{"compound": "CNAS (Ca3Al3Si2NbO14)", "method": "revTPSS", "remark": "doubtful", "directionally averaged hole effective mass (harmonic mean) [mₑ]": 2.962}